AM05 gives TaIrSn (F-43m) an electron effective mass of 0.28 electron masses.